Calculations on the (100) face of Al₆P₅Sb [C2] (t_film = 5.9 Å) with HISS (remark: doubtful: it includes the strain energy of another functional's geometry) yield a surface energy of 1.09 J/m².
Calculations on the (001) face of NaCl-type thorium monocarbide (t_film = 5.3 Å) with r2SCAN+SOC yield a surface energy of 0.81 J/m².
Calculations on the (100) face of perovskite neodymium scandate (t_film = 5.7 Å) with rigid-ion Morse (force field) yield a surface energy of 1.42 J/m².
Calculations on the (101) face of La₅In₃ [I4/mcm] (t_film = 8.3 Å) with hybrid DFT (HSE06) (remark: doubtful: it includes the strain energy of another functional's geometry) yield a surface energy of 0.85 J/m².
With r2SCAN+rVV10, we obtain for the (110) face of WSnS₃Te [Imm2] (t_film = 10.5 Å) (remark: doubtful: it includes the strain energy of another functional's geometry) a surface energy of 0.38 J/m².
With hybrid DFT (HSE06), we obtain for the (001) face of UTcC₂ [Pnma] (t_film = 5.5 Å) (remark: doubtful: it includes the strain energy of another functional's geometry) a surface energy of 2.88 J/m².
Calculations on the (100) face of ScGeTe [P4/nmm] (t_film = 5.7 Å) with DFT (r2SCAN) yield a surface energy of 1.05 J/m².
Calculations on the (110) face of HfZr₂Ag [P4/mmm] (t_film = 11.1 Å) with r2SCAN+D3(BJ)-ATM yield a surface energy of 1.96 J/m².
Calculations on the (100) face of Th₂Pd₂In [P4/mbm] (t_film = 7.8 Å) with DFT (r2SCAN) yield a surface energy of 1.54 J/m².
Calculations on the (001) face of A15 molybdenum (t_film = 5.6 Å) with DFT (r2SCAN) yield a surface energy of 3.14 J/m². Experiment gives Mo (bcc, Im-3m) a mean surface energy of 2.2 J/m².
Calculations on the (0001) face of Ti₃Nb₂Al₂ [R3̄m] (t_film = 20.0 Å) with DFT (PBEsol) yield a surface energy of 2.65 J/m².
With DFT (PBEsol), we obtain for the (112̄0) face of BaMnWO₆ [P312] (t_film = 5.1 Å) a surface energy of 0.65 J/m².
With hybrid DFT (HSE06), we obtain for the (010) face of VNiGe [P2₁/m] (t_film = 4.0 Å) (remark: doubtful: it includes the strain energy of another functional's geometry) a surface energy of 2.01 J/m².
With DFT (r2SCAN), we obtain for the (001) face of Zr₂Ti₄MoN₇ [C2/m] (t_film = 13.5 Å) (remark: doubtful: it includes the strain energy of another functional's geometry) a surface energy of 1.95 J/m².
Calculations on the (010) face of potassium nitrite [P2₁/c] (t_film = 9.5 Å) with DFT (PBEsol) yield a surface energy of 0.21 J/m².
Calculations on the (100) face of MgCdSSe [Pmn2₁] (t_film = 8.3 Å) with r2SCAN+rVV10 (remark: doubtful: it includes the strain energy of another functional's geometry) yield a surface energy of 0.54 J/m².
Calculations on the (110) face of Gd₂AgZn [P4/mmm] (t_film = 7.6 Å) with BEEF-vdW (remark: doubtful: it includes the strain energy of another functional's geometry) yield a surface energy of 0.98 J/m².
Calculations on the (110) surface of stishovite (SiO2) [P42/mnm] (8.9 Å film) with DFT (r2SCAN) yield a surface energy of 1.51 J/m². In the lab, SiO2 (amorphous, fused silica) shows a mean surface energy of 0.3 J/m² (approximate, solid-vapour).
With DFT (PBEsol), we obtain for the (001) face of dicobalt carbide [Pnnm] (t_film = 5.7 Å) a surface energy of 3.07 J/m².
With HISS, we obtain for the (010) surface of MgZn3SeTe3 [Cm] (6.4 Å film) (remark: doubtful: it includes the strain energy of another functional's geometry) a surface energy of 0.30 J/m².
Calculations on the (100) face of Sr₂Pd₂Al [Fdd2] (t_film = 10.2 Å) with optB88-vdW (remark: doubtful: it includes the strain energy of another functional's geometry) yield a surface energy of 0.95 J/m².
With LDA+U, we obtain for the (001) face of Rb₂CuCl₂Br₂ [Cmce] (t_film = 10.7 Å) (remark: doubtful: it includes the strain energy of another functional's geometry) a surface energy of 0.20 J/m².
With SevenNet-0 (machine-learned potential), we obtain for the (110) face of Rh₅Zn₄Si [P4/mmm] (t_film = 8.3 Å) a surface energy of 1.67 J/m².
With hybrid DFT (HSE06), we obtain for the (110) face of Co₂GaAl [Fm3̄m] (t_film = 4.0 Å) (remark: doubtful: it includes the strain energy of another functional's geometry) a surface energy of 1.20 J/m².